Simulation summary

Ru(Me-amd)(CO)2 adsorbed on Ru(10-11) (Me-amd: N,N'-dimethylacetamidinate) was studied in optB88-vdW//rev-vdW-DF2 (remark: the same calculation in rev-vdW-DF2 missed its lab check), where its reaction energy of formation from solid ruthenium and the gases CH4, NH3, H2O and H2 equals 4.36 eV. The reaction O-H* + Hf(NMe2)4 → O-Hf(NMe2)3* + HNMe2 (Hf(NMe2)4 = tetrakis(dimethylamido)hafnium) at a full inhibitor layer of benzotriazole (bound by benzotriazole + OH* → C6H4N3* + H2O; 2.1 per nm²) on amorphous SiO2 with 4.1 OH per nm² (1.45 nm² cell, gas at 10 Pa) was studied in transition-state theory on optB88-vdW//r2SCAN+rVV10 (remark: not checked against measurements; one patch of a glass that a learned potential made; the slab has a lower form; with estimated vibrations), where its log10 of the net rate per site in s⁻¹ at 150 °C, ignoring competing reactions equals 1.4, its log10 of the net rate per site in s⁻¹ at 250 °C, ignoring competing reactions equals 0.2 and its log10 of the net rate per site in s⁻¹ at 350 °C, ignoring competing reactions equals -0.5. The reaction [CH3S]* + HfCp(NMe2)3 → NMe2* + [CH3S]Hf(C5H5)(NMe2)2 (HfCp(NMe2)3 = (cyclopentadienyl)tris(dimethylamido)hafnium) at a full inhibitor layer of methanethiol (bound by MeSH → CH3S* + ½ H2; 8.1 per nm²), less one molecule per cell, on clean W(110) (1.48 nm² supercell) was studied in optB88-vdW//r2SCAN+rVV10 (remark: not checked against measurements; from a constrained structure, not a true saddle; the reference layer relaxed to a lower form), where its energy of the transition state with respect to the separated reactants equals 4.66 eV and its activation barrier from the adsorbed state equals 5.54 eV. A calcium dopant on a zirconium site in monoclinic ZrO2 (net spin moment: 1 μB for charge -1, 0 μB for charge -2) was studied in DD-r2SCAN (remark: one charge is never the lowest (negative U)), where its ε(1-/2-) − Ev equals 1.31 eV and its Ec − ε(1-/2-) equals 4.70 eV. gaseous GeHMeCl2 (name: dichloro(methyl)germane) was studied in ωB97X-D3(BJ), where its minimum bond angle θ(Cl–Ge–H) equals 107 deg and its maximum Cl-Ge-H angle equals 108 deg. Within r2SCAN+rVV10, the (10-10) 180° domain wall in wurtzite Al0.583In0.417N (zigzag inversion domain wall IDB*, one random distribution of the alloying elements, 216 sites in the model) (remark: not checked against measurements) is found to have a wall energy of 258 mJ/m². An ordered monolayer of the phosphonic acid C6H7O3P (R-PO(OH)2 → RPO3H* + ½ H2, R = phenyl) on clean Cu(100) (Γ = 4.51 molecules nm⁻², 2/cell) was studied in r2SCAN+rVV10 on rev-vdW-DF2 geometries (remark: not checked against measurements), where its average reaction energy per adsorbate (uncoated surface and gas as reference, negative = favourable) equals -2.34 eV and its Φ_bare equals 4.65 eV. Within rev-vdW-DF2, the reaction Al(acac)(CH3)2* → Al(CH3)2* + acac* on Mo(110) (acac: acetylacetonate) (remark: this method puts whole depositions too far uphill) is found to have a reaction energy with each species adsorbed separately of 0.36 eV. Within PBE0-D3(BJ) on r2SCAN+rVV10 geometries, the reaction Si-CH3 + H2 → Si-H + CH4 of one molecule with one Si-CH3 bond in amorphous carbon-doped silicon oxide (SiCOH) with a methyl/Si molar ratio of one third (represented by Si30C10O55H30) (single typical site: bond length 1.83 Å, Si under attack with 3 O and 1 C neighbors, departing C with 3 H and 1 Si neighbors and angles to the bond of 109°, 111° and 113°) (remark: barely checked against measurements; the glass is a bond-switching model; other bonds change too; probably about 0.2 eV too low, to judge by coupled cluster on molecules) is found to have an energy of the transition state with respect to the separated reactants (free molecule and glass) of 2.94 eV and a reaction barrier measured from the molecule's most stable state beside the bond of 3.04 eV. gaseous Zn(NMe2)⁺ (triplet, cation of: (dimethylamido)zinc) was studied in ωB97X-D3(BJ), where its Hirshfeld partial charge on zinc equals 0.59 e, its Hirshfeld charge of the dimethylamido group equals 0.41 e, its Zn Hirshfeld spin population equals 0.89 and its Hirshfeld spin population of the NMe2 group equals 1.11. Bi2K (space group Fd-3m, cubic) (relaxed using the r2SCAN functional) was studied in r2SCAN with spin–orbit coupling (remark: without dispersion, so weakly bound layers or chains may lie too far apart), where its ρλ at constant λ equals 20.9 ×10⁻¹⁶ Ω m². Within r2SCAN+rVV10, the band of the bend of SiH bonded to Ge and two Si (2 modes per cell) at the reacting site after the step H* + H* → H2(g) (at two bonded surface atoms (Ge-H and Ge-H)) on H-terminated Si(110) (cell area 1.3 nm²) (remark: the product may have lower forms) is found to have a lowest harmonic frequency in the band of 609 1/cm and an ω_harm (highest mode of the band) of 640 1/cm. the aqueous conversion of [VF3(H2O)3]⁻ (octahedral, quartet) to [VF3(H2O)2]⁻ (square pyramidal, quartet) (water gained or lost referenced to the liquid) was studied in PBE0-D3(BJ)/SMD//B3LYP-D4 with no outer waters (remark: not checked against measurements), where its ΔG°(25 °C) equals 9.8 kJ mol⁻¹. Within DFT-r2SCAN, wurtzite Al0.75Sc0.25N doped with 8.33% La on the cation sites (Al32Sc12La4N48 SQS (one configuration), (0001) film strained biaxially by +1%, homogeneous +P to -P or reverse switching through the layered hexagonal structure) (remark: the same calculation in r2SCAN+rVV10 missed its lab check; real films switch at far lower fields) is found to have a theoretical intrinsic coercivity from the steepest slope of the polarization-reversal path, forward of 25.4 MV/cm and an intrinsic coercive field for backward switching, from the steepest slope of the energy path of 24.2 MV/cm. Within DFT-HSE06, an interstitial hydrogen atom in zinc-blende BN (charge 0, spin 1/2, about C3v symmetry, nucleus: B with 4 N at 1.52 to 1.57 Å, 3.04 Å from the atom with the most spin, mean of 3 alike) (remark: in a test radical the isotropic part was over 25% off the all-electron value) is found to have an A(¹¹B) principal value (smallest in magnitude) of -2.09 MHz, an intermediate-magnitude principal value of the ¹¹B hyperfine tensor of -4.65 MHz, a ¹¹B principal hyperfine component Azz (largest in magnitude) of -5.81 MHz and a core polarisation term of the ¹¹B isotropic HFCC of 0.34 MHz. Within ωB97M(2)//PBE0-D3(BJ), the gas-phase reaction As(OMe)3 → AsH(OMe)2 + HCHO (remark: not checked against measurements) is found to have a Δ‡H at 298 K (one step) of 225.8 kJ mol⁻¹.